Simulation summary

Formula  Case  Method  Remark  Energy to move that N into the electrode [eV]
a shorted capacitor of wurtzite AlN (0001) between Mo(110) electrodes  8 cation planes thick, bcc Mo strained to fit the film, abrupt single-domain model, polarized from bottom to top, with one N moved from the film's outermost layer into the electrode at the top interface, one per 42 Å², neutral cell  PBEsol on r²SCAN+rVV10 geometries  not checked against measurements  2.42
a shorted capacitor of wurtzite AlN (0001) between MoSi2(110) electrodes  8 cation planes thick, tetragonal MoSi2 strained to fit the film, abrupt single-domain model, polarized from bottom to top, with one N moved from the film's outermost layer into the electrode at the top interface, one per 75 Å², neutral cell  LDA on r²SCAN+rVV10 geometries  not checked against measurements; an electrode reconstructed; includes the electrode's rearranging  4.22
(0001)-oriented wurtzite Al0.67Sc0.33N between short-circuited silicon-terminated NiSi2(111) electrodes  8 cation planes thick, ordered alloy with zigzag chains of the rarer cation, fluorite-type NiSi2 strained to fit the film, abrupt single-domain model, polarized from bottom to top, with one N moved from the film's outermost layer into the electrode at the top interface, one per 83 Å², neutral cell  RPBE on r²SCAN+rVV10 geometries  not checked against measurements; includes the electrode's rearranging  4.27
parallel-plate capacitor of wurtzite-type AlN(0001) with both W(110) plates grounded  8 cation planes thick, bcc W strained to fit the film, abrupt single-domain model, polarized from bottom to top, with one N moved from the film's outermost layer into the electrode at the bottom interface, one per 42 Å², neutral cell  RPBE on r²SCAN+rVV10 geometries  not checked against measurements  3.57